Q: What does PBEsol+D3(BJ) give for BaLaSiGe (Cmc21) (remark: doubtful: it includes the strain energy of another functional's geometry)?
A: The enthalpy of mixing ΔH_mix from the Cmcm end members BaLaSi2 and BaLaGe2 is 8.889 meV per atom.